Computed values

Formula, System, Method, Remark, Result
am-InGaZnO4, "In atom (bonded to 5 O; 3.36 Å from the defect) at interstitial H (charge +1; as a hydroxyl; nearest metals Ga at 2.3 Å, Zn at 2.5 Å, Zn at 2.5 Å, In at 2.6 Å and Zn at 2.7 Å)", r2SCAN, "not checked against measurements; a learned potential made the glass; without the cell's charged background, about 0.2 eV higher per unit of positive charge; with the core hole its sign may differ", "In 1s binding energy shift in the initial-state approximation, relative to the In mean in the pristine film 0.30 eV; initial-state contribution to the In 1s binding energy shift, referenced to the same atom with no defect present 0.23 eV"
O vacancy near the SiO2/4H-SiC(1-100) interface, "3.2 Å from interface 2 in a-SiO2, coordinated by 2 Si", TASK, one site in one model; shallow levels aren't counted, charge state stable throughout the bandgap of 4H-SiC 0.00 e
gas-phase ion-pair formation e⁻ + SeH(NHMe) → Se(NHMe)⁺ + H⁻ + e⁻, -, CCSD(T)//ωB97X-D3(BJ), not checked against measurements, thermochemical threshold E_th(0 K) 10.03 eV
a-TiO2 with an OH site density of 4.1 sites/nm², "reaction O-H* + HfCl4 → O-HfCl3* + HCl at a full inhibitor layer of butylphosphonic acid (bound by BuPO3H2 + OH* → PC4H10O3* + H2O; 3.4 per nm²), less one molecule per cell,, slab cell with a surface area of 1.46 nm²", HSE06-D3(BJ)//r2SCAN+rVV10, "not checked against measurements; from a constrained structure, not a true saddle; one patch of a glass that a learned potential made; the products lie above the transition state; the reference layer relaxed to a lower form", "ΔE‡ relative to the separated reactants 0.42 eV; inhibitor-induced shift in transition-state energy (inhibited minus uninhibited surface, each at its best site) 2.10 eV"
"a 4-atom Cu cluster on a free monolayer of MoS2, with one top S in 16 missing", unreacted with the surface, r2SCAN+rVV10, this method missed its lab check; the flat form isn't level, energy of the heaped or upright form less the flat-lying form -0.62 eV
gas-phase BH2(PH3) fragmentation yielding BH2 and PH3, -, PBE0-D3(BJ)//ωB97X-D3(BJ), not checked against measurements, D_0 1.71 eV
the gas-phase reaction SiCl2(OH)2 → SiCl(OH)2 + Cl, -, CCSD(T)//PBE0-D3(BJ), -, bond dissociation enthalpy (BDE) at 298 K 476.8 kJ/mol
4H-SiC, "B_i defect, under the most favourable growth conditions for the dopant, Δμ_B = -0.03 eV relative to the elemental phase", r2SCAN with HSE06 band edges, a lower state may be missing; not checked against measurements, formation energy in the +2 charge state with the Fermi level at the valence band maximum 2.29 eV; formation energy in the +1 charge state with the Fermi level at the valence band maximum 3.85 eV; formation energy in the 0 charge state with the Fermi level at the valence band maximum 6.75 eV; formation energy in the -1 charge state with the Fermi level at the valence band maximum 9.15 eV; defect formation enthalpy with the Fermi energy at midgap 5.42 eV
monoclinic HfO2, "diffusion of hafnium-site zirconium via hafnium vacancies, path: the lowest for long-range travel along one line, charge -4", PBEsol, a rival form or path lies close; not checked against measurements, "pressure derivative of the migration barrier, dE_m/dP -5.7 Å3; dE_m/dε for in-plane biaxial strain, (001) plane (ε > 0 in tension) 38 meV/%; strain derivative of the migration barrier for uniaxial stress along [100] (tensile strain positive) 26 meV/%"
CH3CH2C(C)(O)CHCC adsorbed on the Ru(10-15) surface, -, r2SCAN+rVV10//rev-vdW-DF2, the same calculation in rev-vdW-DF2 missed its lab check, "formation energy taking CH4(g), H2O(g) and H2(g) as reference states 6.24 eV"
the reaction BHOC(CF3)(CHC(CF3)(O))* → hfac* + BH* on Ir(111), hfac: hexafluoroacetylacetonate, RPBE//rev-vdW-DF2, not checked against measurements, energy of reaction with all species adsorbed separately 0.15 eV
tetragonal P42/nmc Hf0.5Zr0.5O2 with Fe substituting 6.25% of the cation sites and charge-compensating vacancies on 1.56% of the O sites, "fully relaxed, single Hf15Zr15Fe2O63 SQS", HSE06 on r2SCAN+rVV10 geometries, not checked against measurements, calculated band-gap energy (counting any defect levels) 4.1 eV